DFT results

1. ScNi2B2C, (100)-oriented slab, thickness t ≈ 8 Å (ordered-cell indices), Pd substitution at the outermost Ni sites: PBEsol DOS within ~0.2 eV of EF 0.541 states/eV per atom
2. MgLa2Zn3Al4 (space group C222), Sn substituting for Al (site 1 of 3), 1 in 12: HSE06 substitutional energy 0.01 eV
3. (100)-oriented ordered Ba0.5Sr0.5ZrO3 surface (space group I-42m, no. 121), 11.6 Å slab: PBEsol calculated energy gap 3.48 eV
4. (110)-oriented LuAu4 surface (space group I4/m, no. 87), 14.1 Å slab: PBEsol work function Φ 4.90 eV
5. Rb2TaCl6 (space group Fm-3m), (111) surface, 23.0 Å film: LDA (remark: doubtful: it includes the strain energy of another functional's geometry) surface energy 0.19 J/m²
6. InGa3P2As2 (space group Cm), (010) surface, 6.0 Å film: PET-OMAD-S (machine-learned potential) surface energy 0.73 J/m²
7. MgCrO3 (space group R-3), (0001) surface, 9.1 Å film: PBEsol DOS within ~0.2 eV of EF 0.484 states/eV per atom, spin polarisation near the Fermi level 100 %, maximum spin magnetic moment on a single atom 2.001 μB
8. WMoIrAg (space group Pmma): HSE06 calculated energy gap 0.00 eV